DFT results

crystal & space group & case & method & remark & result \\
\hline
Sc6PAs5 & C2/m & (010) surface, 5.7 Å film & DFT-LDA & - & density of states within about 0.2 eV of the Fermi energy 0.514 states/eV per atom \\
ScRhCu$_{2}$ & I4/mmm, no. 139 & - & DFT-LDA & - & density of states within about 0.2 eV of the Fermi energy 0.285 states/eV per atom; mean Fermi velocity ⟨v$_{F}$⟩ 4.723 10⁵ m/s; Voigt–Reuss–Hill shear modulus 73.60 GPa; E$_{VRH}$ 193.6 GPa; single-crystal elastic constant C11 236.8 GPa; single-crystal elastic constant C12 166.7 GPa \\
CuGe$_{2}$As$_{3}$ (010) & Imm2, no. 44 & 5.9 Å thick film & HSE & - & density of states within about 0.2 eV of the Fermi energy 0.182 states/eV per atom \\
Mo2C & Pnnm & - & HISS & - & density of states within about 0.2 eV of the Fermi energy 0.442 states/eV per atom \\
NiAs-type NbS (11-20) & - & 6.5 Å thick film & HSE & - & density of states within about 0.2 eV of the Fermi energy 0.379 states/eV per atom \\
TaNb6Co6 & R-3m & (10-11) surface, 12.6 Å film & GGA-PBEsol & - & density of states within about 0.2 eV of the Fermi energy 1.252 states/eV per atom \\
LaRuZn (10-10) & P-62m, no. 189 & 6.0 Å thick film & r²SCAN & - & density of states within about 0.2 eV of the Fermi energy 0.491 states/eV per atom \\
Ag$_{2}$GaAl$_{4}$ & R-3m, no. 166 & - & MS-PBEl & doubtful & density of states within about 0.2 eV of the Fermi energy 0.316 states/eV per atom \\
BaPd$_{2}$Ga (10-10) & R-3m, no. 166 & 7.6 Å thick film & r²SCAN & doubtful & density of states within about 0.2 eV of the Fermi energy 0.629 states/eV per atom \\
WPtAu & P4/nmm, no. 129 & - & GGA-PBEsol & - & density of states within about 0.2 eV of the Fermi energy 0.433 states/eV per atom; Voigt–Reuss–Hill shear modulus 68.14 GPa; E$_{VRH}$ 186.9 GPa; single-crystal elastic constant C11 433.6 GPa; single-crystal elastic constant C12 148.1 GPa; single-crystal elastic constant C13 178.6 GPa \\
Ti5Pt4Pd & P4/mmm & (110) surface, 3.9 Å film & r²SCAN & - & density of states within about 0.2 eV of the Fermi energy 1.485 states/eV per atom \\
Ti$_{2}$V$_{3}$C$_{4}$ & C2/m, no. 12 & - & vdW-DF3-opt1 & - & density of states within about 0.2 eV of the Fermi energy 0.436 states/eV per atom \\
TiRuRhIn & F-43m, no. 216 & - & r²SCAN & - & density of states within about 0.2 eV of the Fermi energy 0.136 states/eV per atom \\
Y3CuZn2 & P4/mmm & (110) surface, 9.8 Å film & BEEF-vdW & - & density of states within about 0.2 eV of the Fermi energy 1.035 states/eV per atom \\
ScNb$_{2}$B$_{4}$ (010) & Immm, no. 71 & 5.0 Å thick film & GGA-PBEsol & - & density of states within about 0.2 eV of the Fermi energy 0.798 states/eV per atom \\
La3Cu2Sn2 & Immm & - & HSE & - & density of states within about 0.2 eV of the Fermi energy 0.490 states/eV per atom; spin polarisation near the Fermi level 49.89 %; max. atomic spin moment m$_{s}$ 0.160 μB \\